Crystal; Space group; System; Functional; Remark; Result
RuAl(110) (CsCl structure type) with a single N atom adsorbed per surface supercell; -; lateral cell area of 101 Å²; r2SCAN; -; "average Al–N bond length between deposited atoms and the substrate 2.02 angstrom; average Ru–N bond length between deposited atoms and the substrate 1.84 angstrom"
rhombohedral LiNbO₃; R3c; LiNbO₃-type, uniaxial tension along [21̄1̄0], other stress components relaxed; r2SCAN; this method missed its lab check; "theoretical tensile strength, taken at the first true-stress peak 10.4 GPa; ratio of theoretical strength to Young's modulus (σth/E) 0.059"